Task: estimate the r²SCAN result for Sc₂Co₃Pt (P6₃/mmc, #194).
Answer: ΔEf -0.56 eV/atom

Task: estimate the r²SCAN+rVV10 result for Pa3IBr7 (P3m1).
Answer: DOS effective mass md* of the conduction band 15 m_e, effective density of states for electrons at room temperature 1.4e+21 per cm³, ΔE to next CB (same spin) 0.00 eV, energy offset to the CBM of the other spin channel 0.10 eV, effective mass (holes) 2.9 m_e and density of states effective mass of holes 3.0 m_e